Calculated properties

| formula | space group | theory | electron occupation of the 5p subshell per antimony atom | DOS-weighted average of E − E_VBM over occupied Sb 5p states [eV] | electron occupation of the 2p subshell per oxygen atom | DOS-weighted average of E − E_VBM over occupied O 2p states [eV] |
|---|---|---|---|---|---|---|
| CuNi2SbO6 | P1 | r2SCAN+U | 1.0 | -5.30 | 5.1 | -3.35 |